Calculated properties

## Sr2Al2Si2P3N3 (P1)
DFT (r2SCAN) results
average ε∞: 6.751
static refractive index n(0) averaged over directions: 2.598

## Sc4Se3STe2 (C2), +1% biaxial strain in the (010) plane
DFT-PBEsol results
remark: doubtful
average ε∞: 11.79
static refractive index n(0) averaged over directions: 3.433

## hexagonal CuAlSe2 (P6_3/mmc, No. 194)
DFT (LDA) results
remark: doubtful
average ε∞: 7.992
static refractive index n(0) averaged over directions: 2.827
experimental value: CuAlSe2 (I-42d): electronic permittivity 6.3 (298 K, from refractive index squared); CuAlSe2 (chalcopyrite, I-42d): refractive index 2.6

## KRbAg2O4 (Amm2), at 10 GPa
DFT-PBEsol results
remark: doubtful
average ε∞: 5.168
static refractive index n(0) averaged over directions: 2.273